At the PBEsol level, Mn5Fe4Pd (P4/mmm) shows a density of states N(E) averaged over approximately E<sub>F</sub> ± 0.2 eV of 1.102 states/eV per atom, a spin polarization around the Fermi energy of 48.02 %, a highest spin magnetic moment among all atomic sites of 3.063 Bohr magnetons, a magnetocrystalline anisotropy K per atom (K > 0 for an easy axis) of -0.006 meV per atom, a magnetocrystalline anisotropy energy density (positive for an easy axis) of -0.080 MJ/m³ and a μ<sub>orb</sub> of the most magnetic element of 0.013 Bohr magnetons.

According to r2SCAN+rVV10, WAlO<sub>4</sub> (Cmmm, no. 65) has a computed band-gap energy of 0.0 eV.